Computed values

We ran r2SCAN on Hf<sub>2</sub>FeNiBi<sub>2</sub> (I-42d) (at 600 kelvin) and found that its frequency at which the normalised accumulated lattice thermal conductivity reaches 50% is 67 cm⁻¹ and its frequency at which the normalised accumulated lattice thermal conductivity reaches 90% is 122 cm⁻¹. When CuGaGeS<sub>4</sub> (I-4) (at 600 kelvin) is calculated with r2SCAN, the cubic-to-harmonic force ratio in percent at classical thermal displacements is 25, the four-phonon scattering as a percentage of all scattering of heat-carrying phonons is 20 and the percentage of κ<sub>lat</sub> carried by phonon coherences is 3. We ran HSE06 + spin-orbit coupling on holes in YAlTiO5 (Pbam) (remark: The holes are so heavy that they may hop rather than move in bands, which the calculation assumes) and found that its thermopower S with 1e+18 carriers/cm³ at 900 K is 867 uV/K, its thermopower S with 1e+19 carriers/cm³ at 900 K is 669 uV/K, its thermopower S with 1e+20 carriers/cm³ at 900 K is 471 uV/K and its thermopower S with 1e+21 carriers/cm³ at 900 K is 274 uV/K. We ran r2SCAN+U on MnGa<sub>2</sub>WO<sub>8</sub> (Cmmm) (at 300 kelvin) and found that its frequency at which the normalised accumulated lattice thermal conductivity reaches 50% is 94 cm⁻¹ and its frequency at which the normalised accumulated lattice thermal conductivity reaches 90% is 318 cm⁻¹. When CuCr(PO<sub>4</sub>)<sub>2</sub> (P2<sub>1</sub>/m) (at 600 kelvin) is calculated with r2SCAN+U, the intragranular κ<sub>lat</sub> along the a axis (grain size 100 nm) is 2.9 W/(m·K), the κ<sub>L</sub> along b in a single 100 nm grain is 3.2 W/(m·K) and the intragrain lattice thermal conductivity along c for a grain size of 100 nm is 3.0 W/(m·K). When AgGaGeS4 (I-4) is calculated with r2SCAN, the Raman shift Δν̃ of the most intense peak is 291 cm⁻¹, the area percentage of the strongest Raman peak is 47, the Raman scattering efficiency S of the strongest mode is 1800 ×10⁻⁹ per cm per sr, the differential Raman cross section per unit volume summed over all lines is 3900 ×10⁻⁹ per cm per sr and the ⟨ε<sub>∞</sub>⟩ is 5.75. When Y<sub>2</sub>ScIn<sub>3</sub>Se<sub>6</sub> (C2/m) is calculated with HSE06, the high-frequency dielectric constant ε<sub>∞</sub> is 8.72, the refractive index is 2.95, the Δn is 0.256, the optical reflectivity at photon energies below E<sub>g</sub> is 0.244 and the electronic polarizability is 55.7 Å³ per formula unit. When ordered CdTe<sub>0.5</sub>Se<sub>0.5</sub> (P3m1) is calculated with r2SCAN+rVV10, the c<sub>V</sub>(298 K) is 0.225 kJ/(kg K).